Calculated properties

[HISS] N_C near the interface of SiO2 with the polar (0001) and (000-1) faces of 4H-SiC, 6.4 Å into the 4H-SiC from interface 1, the Si face, (0001), of 4H-SiC against SiO2, at a site bonded to 4 Si, Fermi level at the VBM of 4H-SiC, against N2 molecules and graphite (remark: one site in one model; not checked against measurements): formation energy (charge +1) = -2.96 eV
[rev-vdW-DF2] COOH adsorbed on Ru(0001) precovered with 1.3 cod per nm², 1.59 nm² cell, cod: 1,5-cyclooctadiene (remark: this method missed its lab check on clean surfaces): formation energy (against H2O(g), CH4(g) and H2(g)) = 0.88 eV
[RPBE//rev-vdW-DF2] adsorbed OC(O)CC(O)O on Ir(100) (remark: the same calculation in rev-vdW-DF2 missed its lab check): formation energy (against H2O(g), CH4(g) and H2(g)) = 6.43 eV
[optB88-vdW//rev-vdW-DF2] atomic H coadsorbed with 5.6 preadsorbed CO per nm² on Rh(211), 1.07 nm² cell (remark: the same calculation in rev-vdW-DF2 missed its lab check on clean surfaces): formation energy (against H2(g)) = -0.39 eV, change in adsorption energy from the clean surface (positive if weaker) = 0.13 eV
[RPBE//rev-vdW-DF2] atomic O adsorbed on Mo(321) precovered with 10.8 F per nm², 1.11 nm² cell (remark: the same calculation in rev-vdW-DF2 missed its lab check on clean surfaces): formation energy (against H2O(g) and H2(g)) = -0.68 eV, change in adsorption energy from the clean surface (positive if weaker) = 0.74 eV